According to ωB97X-D3(BJ), the gas-phase silylation reaction HfF₄ + SiHCl₃ → Hf(SiCl₃)F₃ + HF has a Hf-F distance (reacting bond in the first reactant) of 1.90 Å, a Hf-F Mayer bond order (reacting bond in the first reactant) of 0.98, a Hirshfeld charge on the Hf in the first reactant of 1.07 e, a H-Si distance (reacting bond in the second reactant) of 1.47 Å and a H-Si Mayer bond order (reacting bond in the second reactant) of 0.94.